HSE run on zinc-blende GaP in F-43m, Ga on P's site, charge -1, spin 1/2, about Cs symmetry, nucleus: Ga with 1 Ga at 2.36 Å and 3 P at 2.36 to 2.40 Å, 2.36 Å from the atom with the most spin, mean of 2 alike (remark: the isotropic part lacks core polarization) finished: principal ⁶⁹Ga hyperfine value (smallest in size) = 55.9 MHz, principal ⁶⁹Ga hyperfine value (middle in size) = 59.9 MHz, principal ⁶⁹Ga hyperfine value (largest in size) = 89.4 MHz
HSE run on wurtzite gallium(III) nitride, silicon-manganese pair (Si_Ga–Mn_Ga), charge 0, spin 5/2, about Cs symmetry, nucleus: Ga with 4 N at 1.91 to 1.96 Å, 3.2 Å from the atom with the most spin, mean of 2 alike (remark: the isotropic part lacks core polarization) finished: principal ⁶⁹Ga hyperfine value (smallest in size) = 7.00 MHz, principal ⁶⁹Ga hyperfine value (middle in size) = 7.75 MHz, principal ⁶⁹Ga hyperfine value (largest in size) = 9.12 MHz